DFT results

In the lab, Ti2AlC (P63/mmc) shows a = 3.06, c = 13.62 Å (H phase, Cr2AlC type) and a density of 4 g/cm³ (polycrystal, 298 K). We ran PBEsol on Ti2AlC MAX phase (P63/mmc) and found that its a-axis lattice constant is 3.038 angstrom, its lattice parameter c is 13.63 angstrom, its calculated density is 4.107 g/cm³, its mean nearest-neighbour (NN) spacing is 2.285 angstrom, its d_min(Al–first shell) is 2.870 angstrom and its largest Al–ligand distance in the first coordination shell is 3.038 angstrom.